Crystal & Symmetry & Method & Result \\
\hline
Ti5GaAl2 & I4/mmm & r²SCAN & size of the Al NMR quadrupolar coupling C_Q 8.58 MHz; Al NQR frequency ν_NQR (highest line) 2.57 MHz \\
LaNiP2 & I-4m2 & r²SCAN & size of the Ni NMR quadrupolar coupling C_Q 6.16 MHz; Ni NQR frequency ν_NQR (highest line) 3.08 MHz; P-site V_zz 7.73 ×10²¹ V/m²; η_Q(P) 0.41 \\
Sc2TiSnN & P4/mmm & r²SCAN & size of the Ti NMR quadrupolar coupling C_Q 66.0 MHz; Ti NQR frequency ν_NQR (highest line) 14.1 MHz; Sn-site V_zz -2.49 ×10²¹ V/m²; η_Q(Sn) 0.00; N-site V_zz -2.06 ×10²¹ V/m²; η_Q(N) 0.00 \\
HfRuB4 & Cmmm & r²SCAN & size of the Ru NMR quadrupolar coupling C_Q 9.78 MHz; Ru NQR frequency ν_NQR (highest line) 2.76 MHz \\
Rb2Sc2As2O & I4/mmm & r2SCAN+rVV10 & size of the Sc NMR quadrupolar coupling C_Q 13.5 MHz; Sc NQR frequency ν_NQR (highest line) 2.66 MHz; As-site V_zz -0.38 ×10²¹ V/m²; η_Q(As) 0.00; size of the As NMR quadrupolar coupling C_Q 2.84 MHz; As NQR frequency ν_NQR (highest line) 1.42 MHz \\
ScZrPt4Si2 & Amm2 & r²SCAN & size of the Zr NMR quadrupolar coupling C_Q 10.5 MHz; Zr NQR frequency ν_NQR (highest line) 3.13 MHz \\
ZrNb2 & I4/mmm & r²SCAN & size of the Nb NMR quadrupolar coupling C_Q 39.0 MHz; Nb NQR frequency ν_NQR (highest line) 6.50 MHz \\
Pt5Cu2In & Pbam & r²SCAN & size of the In NMR quadrupolar coupling C_Q 155 MHz; In NQR frequency ν_NQR (highest line) 25.8 MHz \\
In2AlMoO6 & R3 & r2SCAN+U & size of the Mo NMR quadrupolar coupling C_Q 0.195 MHz; Mo NQR frequency ν_NQR (highest line) 0.058 MHz \\
KLaTi2O6 & C2/c & r²SCAN & size of the La NMR quadrupolar coupling C_Q 19.2 MHz; La NQR frequency ν_NQR (highest line) 3.91 MHz; Ti-site V_zz -2.91 ×10²¹ V/m²; η_Q(Ti) 0.46; size of the Ti NMR quadrupolar coupling C_Q 17.4 MHz; Ti NQR frequency ν_NQR (highest line) 3.65 MHz \\
NiZn8Ga2 & C2/m & r²SCAN & size of the Ga NMR quadrupolar coupling C_Q 9.16 MHz; Ga NQR frequency ν_NQR (highest line) 4.58 MHz \\
CsNiPdF5 & Imma & r2SCAN+U & size of the Ni NMR quadrupolar coupling C_Q 6.06 MHz; Ni NQR frequency ν_NQR (highest line) 3.10 MHz \\